Simulation summary

| Compound | Space group | Case | Functional | Result |
|---|---|---|---|---|
| Sc₄LiAg₃ | P4/mmm | - | DFT (r2SCAN) | E_form -0.17 eV atom⁻¹ |
| WNi₈ | I4/mmm | +2.4% axial strain in the [100] direction | DFT (PBEsol) | mean atomic volume 11.0 Å3/atom |
| SrSi₄O₉ | P-6c2 | cell parameters taken from BaSi₄O₉ | SevenNet-l3i5 (machine-learned potential) | c44 57.62 GPa; polycrystalline Poisson's ratio ν (Hill average) 0.262; isotropic aggregate VP 8.003 km/s; shear sound speed (polycrystalline) 4.547 km/s; θD from elastic constants 645.3 K |
| dimorphite (tetraarsenic trisulfide) | - | pressurized to 1.5 GPa | r2SCAN+D3(BJ) | electron band mass 0.92 m₀ |
| V3SnO8 | P2 | - | hybrid DFT (HSE06) | net magnetization 0.25 μ_B/atom |
| Li₂SrAsP | I4mm | - | SCAN0 | mean atomic volume 19.2 Å3/atom |
| LiLu₂NbO₆ | P2₁/c | (010) biaxial strain, ε = -1.6% | r2SCAN+SOC | mean atomic volume 11.3 Å3/atom |
| GdAu6Si2 | P4/mmm | - | hybrid DFT (HSE06) | near-EF spin polarization 1.56 %; maximum atom-resolved spin moment 7.098 Bohr magnetons |